First-principles data

tetragonal TiGeO$_{4}$ (I$\bar{4}$)
functional: PBEsol
mean atomic volume: 21.0 Å^3/atom

Ti3Sn (P63/mmc), on the lattice of Hf3Sn
functional: HSE06
theoretical band gap: 0.00 eV